Simulation summary

compound & space group & theory & remark & γ_surf [J m-2] \\
\hline
NaAlPH(0001) surface & P3m1 & r2SCAN & may be polar & 1.18 \\